PBEsol run on Si: the Si(001) surface with 2 Ge, 1 Sb and 1 Si added, structure a49467 finished: energy difference ΔE with respect to the starting configuration = 0.10 eV